DFT results

Within DFT (r2SCAN), Zr4PdSi4 (C2/m) is found to have a ρ_calc of 6.225 g/cm^3, an average nearest-neighbour interatomic distance of 2.559 Å, a cell length a of 9.891 Å, a unit cell dimension b of 3.811 Å, a cell length c of 8.770 Å and a conventional unit cell angle β of 109.7 degrees.

LiLu2NbO6 (P21/c) was studied in hybrid DFT (HSE06), where its calculated VBM–CBM gap equals 5.2 eV.